Si-I, (Mn<sub>i</sub> + Au<sub>Si</sub>) complex, charge -1, spin 5/2, about C3v symmetry, nucleus: Si with 4 Si at 2.32 to 2.44 Å and 1 Mn at 2.50 Å, 2.5 Å from the atom with the most spin, mean of 3 alike | DD-PBE0 on HSE06 geometries (remark: sensitive to the k-mesh) | integrated spin magnetization in the atom's Voronoi volume: 0.083 electrons
dissociation of adsorbed BH<sub>2</sub>OC(CH<sub>3</sub>)(CHC(CH<sub>3</sub>)(O)) into adsorbed BHOC(CH<sub>3</sub>)(CHC(CH<sub>3</sub>)(O)) and an adsorbed H atom on the (110) surface of Mo | harmonic transition-state theory on rev-vdW-DF2 (remark: this method missed its lab check on barriers; a lower, chelated state may have been missed) | log10 of the forward rate constant in s⁻¹ at 200 °C: 11.0 | log10 of the forward rate constant in s⁻¹ at 300 °C: 11.6 | log10 of the forward rate constant in s⁻¹ at 400 °C: 12.0
4H-SiC, complex formed by a Si-site vacancy and a vanadium dopant on a Si site, one Si(h) and one Si(k) site, total magnetic moment 0 μB in charge state +1 and 1 μB in charge state 0, metastable configuration for charge +1 | DD-r2SCAN + one-dimensional multiphonon theory with HSE06 coupling (remark: the same atoms are lower as another defect; the spin is unsure; may be a broken-symmetry spin state; such values missed their lab check badly, and real capture can be far faster) | direct NMP hole capture cross section, 300 K, charge state 0: 5.9e-15 cm²
amorphous In-Ga-Zn oxide (In:Ga:Zn = 5:1:3), O atom (bonded to 1 In, 1 Ga and 2 Zn; 2.56 Å from the defect) at an O vacancy holding one H (charge -1; as H on metal; the missing O was bonded to 2 In and 2 Zn; nearest metals In at 1.6 Å, In at 2.0 Å, Zn at 2.1 Å, Zn at 3.2 Å and Zn at 3.5 Å) | LAK on r2SCAN geometries (remark: such values missed their lab check; a learned potential made the glass; metals trap two of the electrons, and in HSE06 such forms are almost never as stable as charge +1) | nuclear quadrupole coupling constant C_Q of ¹⁷O: 2.05 MHz
(Be, Ge) co-doped layered hexagonal GaN with 4.17% Be and 4.17% Ge on the cation sites, layers held flat, σ = 0, single SQS configuration, Ga<sub>44</sub>Be<sub>2</sub>Ge<sub>2</sub>N<sub>48</sub> | DFT-LDA (remark: not checked against measurements) | energy relative to the wurtzite phase: 475.3 meV per formula unit
wurtzite AlN (space group No. 186), Be<sub>Al</sub> center, charge 0, spin 1/2, about C3v symmetry, nucleus: Al with 4 N at 1.88 to 1.91 Å, 3.75 Å from the atom with the most spin, mean of 6 alike | HSE | ²⁷Al C<sub>Q</sub>: 2.66 MHz | EFG asymmetry parameter η: 0.82 | integrated spin magnetization in the atom's Voronoi volume: 0.000 electrons
Zn2SnO4 (space group P4122), As on Zn's site, on the 4a site with 6 O neighbours at a mean 2.13 Å, in the growth that favours it most, with chemical potentials relative to the elements of 0 eV for As and -1 eV for Zn | r2SCAN with HSE06 band edges (remark: an unsure finite-size correction; not checked against measurements) | defect formation energy ΔH<sub>D</sub>,q (q = +3, E<sub>F</sub> = E<sub>V</sub>): -5.19 eV | defect formation energy with E<sub>F</sub> halfway between the VBM and CBM: -0.28 eV
wurtzite GaN (space group P63mc), Cd on Ga's site next to Mn on Ga's site, charge -1, spin 2, about Cs symmetry, nucleus: Ga with 4 N at 1.92 to 1.96 Å, 3.2 Å from the atom with the most spin, mean of 2 alike | DD-PBE0 on HSE06 geometries (remark: the isotropic part lacks core polarization) | Fermi contact term for ⁶⁹Ga: 13.7 MHz | b(⁶⁹Ga) (axial hf term, A∥ = a + 2b): 0.93 MHz
Si–N bond cleavage in Si(NH<sub>2</sub>)(OH)<sub>2</sub>-NHSiH<sub>3</sub> (a silicon nitride cluster model) by HF<sub>2</sub>⁻ with NH<sub>4</sub>⁺ in aqueous solution, 3 additional explicit water molecules, 1 M preassociated etchant, alternative associative pathway, not the lowest path found | ωB97M-V/SMD//B3LYP-D4 (remark: this method missed its lab check; ωB97M-V's Si-N barriers are far below those from measured etch rates) | ΔG‡ at 25 °C (maximum rise in G from the reactants or any prior minimum): 52.7 kJ/mol
tantalum silicide (TaSi<sub>2</sub>) (space group No. 180), C trapped at a vacancy of Si | r2SCAN+rVV10 on rescaled r2SCAN geometries (remark: not checked against measurements) | base-10 logarithm of the number of vacancies per host atom needed to bind half of the carbon atoms at 100 °C: -30.8 | base-10 logarithm of the number of vacancies per host atom needed to bind half of the carbon atoms at 400 °C: -17.8 | base-10 logarithm of the number of vacancies per host atom needed to bind half of the carbon atoms at 800 °C: -11.8
RhAl (space group Pm-3m), Co migration by the vacancy mechanism, on Rh's site, paired with a vacancy of Rh | r²SCAN (remark: not checked against measurements) | solute–vacancy binding energy (positive = attractive): -0.02 eV
oxygen vacancy with an added chlorine atom near the interface of Al<sub>2</sub>O<sub>3</sub> deposited on cation-terminated In<sub>0.5</sub>Ga<sub>0.5</sub>As(001), depth 0.1 Å in In<sub>0.5</sub>Ga<sub>0.5</sub>As from interface 1, upper cation-terminated In<sub>0.5</sub>Ga<sub>0.5</sub>As(001)/Al<sub>2</sub>O<sub>3</sub> interface | r²SCAN (remark: one site in one model; includes a wider rearrangement of the stack; not checked against measurements) | energy cost of removing the bound Cl as a free atom with the Fermi energy at the valence band edge E<sub>v</sub> of In<sub>0.5</sub>Ga<sub>0.5</sub>As: 2.78 eV | Cl binding energy relative to the gas-phase atom (positive when bound, E<sub>F</sub> midway between the VBM and CBM of In<sub>0.5</sub>Ga<sub>0.5</sub>As): 2.69 eV | Cl removal energy referenced to the free atom at E<sub>F</sub> = E<sub>v</sub> + E<sub>g</sub> of In<sub>0.5</sub>Ga<sub>0.5</sub>As (positive if bound): 2.59 eV
single N atom on free-standing monolayer 1H-MoS<sub>2</sub> with O substituting one S in the top layer, final site for approach from below | r2SCAN+rVV10 | height above the mid-plane of the sheet: -3.20 Å | Bader charge q on the N atom: -0.96 e | μ_N (PAW sphere): 0.49 Bohr magnetons | nearest-neighbour N(guest)–S(sheet) separation: 1.52 Å | largest sheet-atom displacement: 0.06 Å | magnetic moment from the integrated net spin density: 1 Bohr magnetons
Nb substituting for Ru in amorphous Ru<sub>37</sub>Ta<sub>37</sub>N<sub>26</sub>, averaged over sites | PBEsol on r2SCAN geometries (remark: not checked against measurements; a learned potential made the glass; only 2 sites gave a value) | E<sub>sub</sub> with μ_Nb and μ_Ru set to the bulk elements: -0.02 eV
bixbyite In<sub>2</sub>O<sub>3</sub>, (Mo<sub>In</sub> + Al<sub>In</sub>) complex, charge +2, spin 1/2, on the In site with 6 O at a mean 2.18 Å and the In site with 6 O at a mean 2.19 Å, about C1 symmetry, nucleus: Al with 5 O at 1.83 to 1.97 Å, part of the defect, 3.53 Å from the atom with the most spin | PBEsol on HSE06 geometries (remark: rough, as it's sensitive to the k-mesh; the isotropic part lacks core polarization) | isotropic hyperfine parameter a for ²⁷Al: 3.31 MHz | ²⁷Al dipolar hyperfine coupling b (A<sub>∥</sub> = a<sub>iso</sub> + 2b): 0.46 MHz
amorphous InGaZnO4 of low density (5.53 g/cm³), Zn atom (bonded to 3 O and 1 H; to 3 O without the defect; 1.68 Å from the defect) at two interstitial H from a split H2 (charge 0; as one H on metal and a hydroxyl; the metals nearest to either H are Zn at 1.7 Å, Zn at 1.7 Å, Zn at 2.3 Å, Ga at 2.4 Å and Ga at 2.6 Å) | r²SCAN (remark: not checked against measurements; a learned potential made the glass; with the core hole its sign may differ) | Zn 1s binding energy shift in the initial-state approximation, relative to the Zn mean in the pristine film: 0.04 eV | initial-state contribution to the Zn 1s binding energy shift, referenced to the same atom with no defect present: -0.87 eV
a-InZnO (In:Zn = 1:5), O atom (bonded to 1 In and 3 Zn at 1.95 to 2.05 Å), pristine, quenched model 6 | r2SCAN with semicore states (remark: such values missed their lab check; a learned potential made the glass) | nuclear quadrupole coupling constant C_Q of ¹⁷O: -3.49 MHz
(110)-oriented Si with a HfO<sub>2</sub>/SiO<sub>2</sub> stack on top, Si dangling bond (backed by three Si, a centre of the Pb family) near the interface, depth 0.6 Å in the Si, lower (110) face against SiO<sub>2</sub>, interface 4 | TASK (remark: one site in one model; the same calculation in HSE06 failed its lab check) | E(0/-1) − E<sub>V</sub>, with E<sub>V</sub> of Si: 0.55 eV
interfacial Ge dangling bond (Si₂Ge back-bonds) at SiO<sub>2</sub> on unstrained Si<sub>0.5</sub>Ge<sub>0.5</sub>(001), 0.9 Å into the Si0.5Ge0.5 from interface 1, total charge 0, reaction: Ge-H + H′2 → Ge-H′ + HH′ | r2SCAN + harmonic transition-state theory (remark: one path at one site in one model; HSE06 and r2SCAN have different tops; only H's modes are counted; no tunnelling; the same calculation in HSE06 missed its lab check) | ratio of forward rate constants for H and D, k<sub>f</sub>(H)/k<sub>f</sub>(D), at 125 °C: 2.0 | ratio of forward rate constants for H and D, k<sub>f</sub>(H)/k<sub>f</sub>(D), at 400 °C: 1.8 | reverse H/D kinetic isotope effect at 125 °C: 2.0 | reverse H/D kinetic isotope effect at 400 °C: 1.8
IrSi (space group Pnma), S migration by the interstitial mechanism, on the way S takes a site of Si and pushes that atom out, in the fastest direction, along [001] | PBEsol + harmonic transition-state theory on rescaled r2SCAN geometries and vibrations (remark: not checked against measurements; one saddle of the network is mostly a move of host atoms, with an assumed prefactor; most of the impurity would be trapped at vacancies, so a measured diffusivity would be lower) | log10 of the diffusion coefficient in m²/s at 100 °C: -28.1 | log10 of the diffusion coefficient in m²/s at 400 °C: -18.2 | log10 of the diffusion coefficient in m²/s at 800 °C: -13.6 | apparent activation energy of the diffusion coefficient at 400 °C: 1.63 eV | log₁₀ of the diffusivity prefactor in m²/s at 400 °C: -5.9
a-GaZnO (Ga:Zn = 2:1), O atom (neighbours Ga at 1.81 Å (which has 4 O), Ga at 1.81 Å (4 O); 2.63 Å from the defect) at an O vacancy with one H 3.4 Å away (charge +1; as H on metal; the missing O was bonded to 2 Ga and 1 Zn; the metals nearest to the vacant site are Ga at 1.7 Å, Ga at 2.0 Å, Zn at 2.1 Å, Ga at 3.3 Å and Zn at 3.4 Å) | r²SCAN (remark: not checked against measurements; a learned potential made the glass; without the cell's charged background, about 0.2 eV higher per unit of positive charge; with the core hole its sign may differ) | O 1s binding energy shift in the initial-state approximation, relative to the O mean in the pristine film: -0.63 eV | initial-state contribution to the O 1s binding energy shift, referenced to the same atom with no defect present: -0.93 eV
bare anatase TiO2(101), C atom (bonded to 3 H and O) of intact adsorbed SiMe3(OMe), coverage 0.86 per nm² | r2SCAN ΔSCF on r2SCAN+rVV10 geometries (remark: not checked against measurements) | C 1s CLS relative to the C bound to 3 H and O in gas-phase SiMe3(OMe): -0.15 eV | initial-state part of the C 1s shift (relative to C bonded to 3 H and O in gaseous SiMe3(OMe)): 1.18 eV | final-state (screening) part of the C 1s shift (relative to C bonded to 3 H and O in gaseous SiMe3(OMe)): -1.33 eV
thermal ALD of HfN on Hf/N-terminated HfN(100) from Hf(N(CH3)2)4, then (CH3)2NNH2, doses: 10 Pa for 2 s then 100 Pa for 10 s, with 5 s purges | a mean-field microkinetic model on optB88-vdW//rev-vdW-DF2 (worse than guessing on published processes) (remark: this model missed its lab check; the model lacks some of a nitride's states, so a lack of growth may be false; growth from the precursor alone may be false; the model has no sink for the precursor's carbon, so any that stays limits growth; saturation is unsure, as dense layers rebuild the surface; no growth of HfN; that may be false, as this functional puts deposition too far uphill) | net number of Hf atoms deposited per unit area per cycle at 100 °C: 0.00 atoms/nm² | net number of N atoms deposited per unit area per cycle at 100 °C: 0.00 atoms/nm² | net number of Hf atoms deposited per unit area per cycle at 200 °C: 0.0074 atoms/nm² | net number of N atoms deposited per unit area per cycle at 200 °C: 0.0099 atoms/nm²
ML GeSe (structure type: SnS), at -2% strain along the armchair axis with the other axis held, in a form that is relaxed from a start with the two planes slid opposite ways, and the metals close together between the chalcogens, on the polar form's lattice | r²SCAN (remark: not checked against measurements; the gap closes away from the polar form, so it's sensitive to the k-mesh) | total energy with respect to the polar structure: -55.94 meV per 4-atom cell
amorphous In-Zn oxide (In:Zn = 1:2), Zn atom (with a share of the trapped electrons; neighbours O at 1.92 and 1.94 Å; nearest metal In at 2.69 Å; 1.75 Å from the defect) at an O vacancy (charge 0; the missing O was bonded to 1 In and 3 Zn; nearest metals Zn at 1.7 Å, In at 2.4 Å, Zn at 2.4 Å, Zn at 2.7 Å and Zn at 3.0 Å) | LAK on r2SCAN geometries (remark: such values missed their lab check; a learned potential made the glass) | ⁶⁷Zn quadrupole coupling C_Q (eQV_zz/h): 44.7 MHz | EFG asymmetry parameter η: 0.12
outward B diffusion at Ru(10-11), initial state: most stable subsurface site down to 2.15 Å, final state: most stable surface site, 1.5 B atoms nm⁻² | rev-vdW-DF2 + harmonic transition-state theory (remark: not checked against measurements; a host atom moved far off its site) | rate constant at 200 °C expressed as log₁₀(k/s⁻¹): 8.5 | rate constant at 300 °C expressed as log₁₀(k/s⁻¹): 9.3 | rate constant at 400 °C expressed as log₁₀(k/s⁻¹): 9.9
single F-for-S substitution in a freestanding 2H-WS<sub>2</sub> monolayer strained in plane to ε<sub>xx</sub> = ε<sub>yy</sub> = +4% | rev-vdW-DF2 (remark: a lower bound, as the guest's own compounds aren't counted; not checked against measurements) | E<sub>form</sub> of the neutral defect, W-rich, F reference: F<sub>2</sub> gas: -1.13 eV | E<sub>form</sub> of the neutral defect, S-rich, F reference: F<sub>2</sub> gas: 0.04 eV
heavily doped β-Ga<sub>2</sub>O<sub>3</sub> (C2/m) in which Lu occupies 1.67% of the Ga positions (N_Lu = 6.3×10²⁰ cm⁻³), periodically repeated neutral dopants, site with 6 O neighbors, r2SCAN lattice constants of the pristine host, no SOC | LAK on r2SCAN geometries (remark: the same calculation in HSE06 missed its lab check) | theoretical ΔE<sub>g</sub> on doping (host-like band edges): 0.064 eV
reactant complex of the gas-phase oxidative addition Rh(EtCp) + CH3OH → RhH(CH3O)(EtCp), spin triplet | PW6B95-D3(BJ)//ωB97X-D3(BJ) (remark: not checked against measurements) | enthalpy relative to the separated reactants at 298 K: -61.3 kJ/mol
a-InZnO (In:Zn = 2:1), O atom (bonded to 3 In and 1 Zn at 1.98 to 2.19 Å), pristine, quenched model 6 | LAK on r2SCAN geometries (remark: such values missed their lab check; a learned potential made the glass) | nuclear quadrupole coupling constant C_Q of ¹⁷O: 3.31 MHz
gas-phase e⁻ + Mo(CO)₅(C5H5N) → Mo(CO)₅ + [C5H5N]⁺ + 2 e⁻, py: pyridine | ωB97M-V//ωB97X-D3(BJ) (remark: not checked against measurements) | 0 K thermochemical threshold energy: 10.46 eV
ordered Ga<sub>0.25</sub>Al<sub>0.75</sub>P (space group No. 215), Li<sub>Ga</sub> center, chemically ordered alloy | DD-RSH-CAM | distance between Li and its nearest neighbor P in the -2 charge state: 2.39 Å | Li displacement from the ideal lattice site, charge state -2: 0.01 Å